First-principles data

r2SCAN gives Cd interstitial migration in hexagonal TaSi$_2$ (P6$_2$22) a magnetic moment of Cd in the lowest-energy state of 0 μ_B, a relaxation volume in the lowest-energy state of 26.3 Å³, a shortest Cd-Si distance in the lowest-energy state of 2.52 Å and a shortest Cd-Ta distance in the lowest-energy state of 2.72 Å.

r2SCAN gives vacancy-assisted Cd migration in hexagonal V$_2$AlC (P6$_3$/mmc) (on Al's site, paired with a vacancy of Al) a μ(Cd) at the transition state of 0 μ_B, a relaxation volume at the saddle point of 6.4 Å³, a closest Cd-V contact in the saddle-point configuration of 2.73 Å and a closest Cd-Al contact in the saddle-point configuration of 2.83 Å.